| Crystal | Space group | Functional | Plasma frequency [eV] | Rms Fermi velocity [×10⁵ m/s] | Resistivity times mean free path [×10⁻¹⁶ Ω m²] | Lowest plasma frequency [eV] | Highest plasma frequency [eV] | Resistivity times mean free path along best axis [×10⁻¹⁶ Ω m²] |
|---|---|---|---|---|---|---|---|---|
| tetragonal Sc$_2$Co$_5$GaSi$_2$ | P4/mbm, No. 127 | r2SCAN | 2.76 | 3.03 | 22.1 | 1.16 | 4.48 | 9.14 |
| hexagonal Tm$_6$FeSb$_2$ | P$\bar{6}$2m, No. 189 | r2SCAN+rVV10 | 2.03 | 2.61 | 33.4 | 1.89 | 2.29 | 26.6 |
| orthorhombic LaPdGa$_2$ | Cmmm, No. 65 | r2SCAN | 4.31 | 5.43 | 14.9 | 2.40 | 5.04 | 11.1 |
| rhombohedral La$_8$Ge$_3$Te$_4$S | R$\bar{3}$m, No. 166 | r2SCAN+rVV10 | 2.90 | 5.77 | 33.9 | 2.77 | 2.96 | 32.9 |
| Ba3Pd3Pt | C2/m | r2SCAN | 1.97 | 3.41 | 46.2 | 1.62 | 2.48 | 30.7 |
| tetragonal Zr$_4$Ag$_5$ | I4/mmm, No. 139 | r2SCAN | 3.13 | 3.41 | 18.7 | 2.96 | 3.22 | 18.3 |
| orthorhombic Sr$_3$Sc$_2$In$_9$ | Immm, No. 71 | r2SCAN | 2.74 | 4.27 | 30.3 | 2.62 | 2.91 | 29.3 |
| orthorhombic SmRhIn$_2$ | Cmcm, No. 63 | r2SCAN | 4.03 | 5.19 | 16.3 | 3.69 | 4.37 | 13.9 |
| rhombohedral NiCu | R$\bar{3}$m, No. 166 | r2SCAN | 5.36 | 3.30 | 7.50 | 4.29 | 5.82 | 6.11 |
| rhombohedral Ni$_3$Ga$_2$S$_2$ | R$\bar{3}$m, No. 166 | r2SCAN | 3.33 | 3.54 | 17.2 | 3.07 | 3.45 | 16.5 |
| Chevrel-phase YMo$_6$S$_8$ | - | r2SCAN | 1.48 | 2.06 | 47.1 | 1.04 | 2.11 | 23.2 |
| orthorhombic ZrPdSn | Pnma, No. 62 | r2SCAN | 1.01 | 2.84 | 144 | 0.80 | 1.12 | 117 |
| BaNi2Zn3 | Cmcm | r2SCAN | 3.00 | 3.48 | 20.5 | 2.92 | 3.11 | 19.2 |
| orthorhombic VW$_2$Si$_6$ | C222, No. 21 | r2SCAN | 2.78 | 4.03 | 26.7 | 1.93 | 3.95 | 13.2 |
| Ba3PtZn3 | C2/m | r2SCAN | 2.36 | 3.32 | 31.7 | 2.04 | 2.73 | 23.9 |
| orthorhombic Mg$_6$Rh$_5$Cu | Immm, No. 71 | r2SCAN | 5.02 | 5.87 | 12.7 | 4.72 | 5.21 | 11.8 |